DFT results

According to LDA, S at the F position in cubic SrF₂ (1 out of 16) has a total spin moment ms of the cell of 1 Bohr magnetons and a largest atomic spin magnetic moment of 0.471 Bohr magnetons.

At the vdW-DF-C09 level, a neutral Mo monovacancy in 2H-MoS₂ (space group P6₃/mmc) (supercell of 24 atoms) (remark: doubtful: the moment doesn't fit the electron count, so bands are partly filled on this k-mesh) shows a total spin moment ms of the cell of 1.862 Bohr magnetons and a largest atomic spin magnetic moment of 0.256 Bohr magnetons.